Task: estimate the ωB97M-V/C-PCM//B3LYP-D4 result for Si–Ge oxidation by ClO⁻(aq) in SiGe modeled as the SiH2(GeH3)-GeH3 cluster (stepwise oxidation mechanism, 3 additional explicit waters, etchant concentration 1 mol/L) (remark: this method missed its lab check; the change with temperature is unreliable; ωB97M-V's barriers for Ge and SiGe are far above those from measured etch rates).
Answer: log10 of the Eyring rate per bond in s⁻¹ (80 °C, 1 mol/L of etchant) 3.3

Task: estimate the RPBE//rev-vdW-DF2 result for scission of chemisorbed CH3C(C)O into adsorbed CH3CC and adsorbed O on CsCl-type RuSi(110) with Ru/Si termination (remark: the barrier may be far too high, as the path may not begin at the reactant's lowest pose).
Answer: activation barrier from the adsorbed reactant 0.90 eV